DFT results

Q: What does Boltzmann transport with scattering in proportion to the density of states (r2SCAN's bands fitted to HSE06's, with spin-orbit coupling) give for Y2SiCl2 (P63mc) (temperature: 600, bands: hse06, doping: 20)?
A: The Seebeck coefficient at 600 K and an electron concentration of 10²⁰ cm⁻³ with a scattering rate proportional to the density of states is -211 uV/K and the S (p = 10²⁰ cm⁻³, T = 600 K, τ⁻¹ ∝ DOS) is 235 uV/K.